According to r²SCAN, FeSnAl intermetallic (space group No. 107) has a density of states within about 0.2 eV of the Fermi energy of 0.173 states/eV per atom, an average v_F of 6.499 10⁵ m/s, a spin polarization near the Fermi level of 95.90 %, an isotropic shear modulus μ (Hill approximation) of 60.84 GPa, a VRH-averaged elastic modulus E of 157.0 GPa and an elastic modulus C11 of 176.1 GPa.

According to CHGNet 0.3.0 (machine-learned potential), HfTiSiGe (space group No. 11) (+0.8% biaxial strain in the (001) plane) has a strain-induced change in total energy of 0.784 meV per atom and an avg. in-plane stress (+ = tension) of 0.890 GPa.

At the HSE level, Cd8SeS3Te4 (space group No. 6) (at 3 GPa) shows a computed bandgap of 0.92 eV.

According to MACE-MPA-0 (machine-learned potential), CaMnAl6 intermetallic (space group No. 123) (remark: doubtful: it relaxed to a cell whose proportions differ from the given one's by over 8%) has a formation energy from the elements of -0.14 eV per atom.

At the optPBE-vdW level, FeRh2Pt3 intermetallic (space group No. 156) (remark: doubtful: it includes the strain energy of another functional's geometry) shows a formation energy from the elements of -0.01 eV per atom.

At the evGW@r2SCAN level, Li2Ba2BiSb (lithium barium bismuth antimonide) (space group No. 74) shows a computed E_g (direct) of 0.842 eV.

At the GGA-PBEsol level, IrCoNi2Si8 (space group R-3m) (at 6 GPa) shows a density of states within about 0.4 eV of the Fermi energy of 0.196 states/eV per atom.

According to DD-RSH-CAM, NaBrF2 (space group No. 166) has a computed bandgap of 6.08 eV.

According to LAK, Ti4Ni2Si3Ge (space group No. 38) (on the lattice of Ti4Pd2Si3Ge) has a density of states within about 0.2 eV of the Fermi energy of 0.487 states/eV per atom.

According to rVV10, C8H4N2Se2 (space group No. 14) (at 1 GPa) has a lowest optical phonon frequency at Γ (imaginary shown as negative) of 38.42 cm-1.

According to HSE, Pb4SnSTe4 (space group No. 139) (-2.4% uniaxial strain along [001], other dimensions held) has a nearest-neighbor distance averaged over all atoms of 3.044 Å, a shortest bond length from Sn to its first coordination sphere of 3.057 Å and a maximum distance from Sn to its first-shell neighbors of 3.207 Å.

At the HSE level, Ti2Cu4Ni2B (titanium copper nickel boride) (space group No. 139) shows a cell volume per atom of 12.1 Å^3/atom.

According to HSE, PbZn5S4Te2 (space group R3) has a computed bandgap of 2.97 eV.

At the GGA-PBEsol level, Pt2ZnIn2 intermetallic (space group No. 164) (at 8 GPa) shows a cell volume per atom of 17.4 Å^3/atom.

According to LDA, SrAl2SnO6 (strontium aluminum tin oxide) (space group No. 164) has a harmonic mean of the directional hole effective masses of 2.776 m_0.

At the OFR2 level, RbMgCuTe2 (rubidium magnesium copper telluride) (space group No. 119) (+2% uniaxial strain along [110]) (remark: doubtful) shows a harmonic mean of the directional hole effective masses of 0.641 m_0.

According to HSE, Sc6Co3AsP2 (space group No. 5) has a density of states within about 0.4 eV of the Fermi energy of 0.394 states/eV per atom.

According to GGA-PBEsol, Co2Cu4AgNi (space group Pmm2) has a mass density of 9.555 g/cm³, a nearest-neighbor distance averaged over all atoms of 2.468 Å, an a-axis length of 2.547 Å, a b-axis lattice constant of 3.527 Å, a unit cell dimension c of 10.42 Å and an average Ni-site bond length (12 nearest neighbors) of 2.492 Å.

According to MACE-MPA-0 (machine-learned potential), chalcopyrite CdGeAs2 (space group I-42d) has an isotropic shear modulus μ (Hill approximation) of 19.15 GPa, a VRH-averaged elastic modulus E of 51.39 GPa, an elastic modulus C11 of 78.56 GPa, an elastic modulus C12 of 51.13 GPa, an elastic modulus C13 of 44.54 GPa and an elastic modulus C33 of 59.04 GPa. Experimentally, it has a shear modulus of 28 GPa, a Young's modulus of 76 GPa, a C11 of 98 GPa (single crystal), a C12 of 59.6 GPa (tetragonal, single crystal, 298 K), a C13 of 59.7 GPa (tetragonal, single crystal, 298 K) and a C33 of 83.4 GPa (chalcopyrite, single crystal, 290 K, ultrasonic wave velocity).

According to HSE, Cu6MgGe (space group P4/mmm) (remark: doubtful: it relaxed to a cell whose proportions differ from the given one's by over 8%) has a formation energy from the elements of -0.05 eV per atom.

At the GAM level, Ba4AgAu2Bi intermetallic (space group No. 160) (R3m order with 25% unlike pairs) shows a density of states within about 0.4 eV of the Fermi energy of 0.638 states/eV per atom.

At the HSE level, La2BiTe (lanthanum bismuth telluride) (space group No. 70) shows a computed bandgap of 0.00 eV.

At the rVV10 level, C14H10B2Cl4O4 (space group No. 2) shows an isotropic shear modulus μ (Hill approximation) of 4.31 GPa, a VRH-averaged elastic modulus E of 11.65 GPa and a ν_VRH of 0.352.

At the M06-SX level, AgGaSe2 (silver gallium diselenide) (space group No. 84) shows a computed E_g (direct) of 3.860 eV and a median photon energy of the optical transitions of 7.268 eV. Experiment gives AgGaSe2 (I-42d) a band gap of 1.83 eV (direct).

At the GGA-PBEsol level, Ca3Mg2Cu2As4 (calcium magnesium copper arsenide) (space group No. 164) shows a computed E_g (direct) of 0.664 eV.

At the r²SCAN level, TiAlCu3 intermetallic (space group No. 160) (R3m order with 57% unlike pairs) shows a cell volume per atom of 13.2 Å^3/atom.

According to PBEsol+DMFT, beta-chromium heminitride (space group No. 162) has a largest screened d-shell local moment in the paramagnetic phase of 0.490 μB, a largest instantaneous d-shell magnetic moment of 2.076 μB and a quasiparticle mass renormalisation of 1.560.

At the r²SCAN level, TiV2NbO8 (titanium vanadium niobium oxide) (space group No. 10) (at 5 GPa) shows a net magnetic moment μ of 0.25 μB per atom.

At the r²SCAN level, Be2Si2BiAs3 (space group C2) shows a formation energy from the elements of -0.11 eV per atom.

At the PET-MAD-S 1.6 (machine-learned potential) level, Pb3Sn3Se2Te4 (space group No. 12) shows a formation energy from the elements of -0.44 eV per atom.

At the GGA-PBEsol level, SrPd5 intermetallic (space group No. 216) shows a bulk modulus of 129 GPa.

At the DD-r2SCANH level, As2SeSBr2 (space group No. 6) shows a computed E_g (direct) of 1.930 eV.